DFT results

As at the S position (AsS) (site 1 of 4) in Cd5S4Se (Cm) (1 in 12) was studied in r²SCAN, where its lattice constant a equals 7.267 Å, its lattice constant b equals 4.197 Å, its lattice constant c equals 17.37 Å, its mean distance from the doped site to its 4 nearest neighbours equals 2.586 Å and its change in volume per atom equals 0.663 %.
Within GGA-PBE, neutral antisite S on the Ga sublattice (SGa) in a sheet of GaS (36-atom cell) (remark: doubtful) is found to have an electron affinity of 5.91 eV.
The (11-20) surface of Sn4C3Ge (R3m) (3.8 Å film) was studied in GGA-PBE, where its surface energy equals 0.72 J/m2.
Within PBE+D3(BJ), the (010) surface of SnSiO4 (Cmmm) (12.9 Å film) (remark: doubtful: it includes the strain energy of another functional's geometry) is found to have a surface energy of 1.42 J/m2.